Computed values

According to r2SCAN, Fe3GaSi2 (space group P6/mmm) has a largest atom-resolved magnetic moment of 2.02 μ_B, a μ_0M of 0.00 T, a magnitude of the spin polarisation P at the Fermi energy of 0.00 % and an energy change from FM to the most stable non-FM ordering of -44 meV per magnetic atom.
At the r2SCAN level, NaCuTe (space group P4/nmm) shows an enthalpy of formation of -0.6 eV atom⁻¹.
According to r²SCAN+rVV10, MgSn2B2O8 (space group P-1) has a mass per unit volume of 4.96 g/cm^3, an energy above the convex hull of competing phases of 254 meV atom⁻¹ and an E_coh of 5.54 eV atom⁻¹.
According to r2SCAN, Ag2MgSiS4 (space group Pmn21) has a mass per unit volume of 3.81 g/cm^3, an energy above the convex hull of competing phases of 11 meV atom⁻¹ and an E_coh of 3.76 eV atom⁻¹.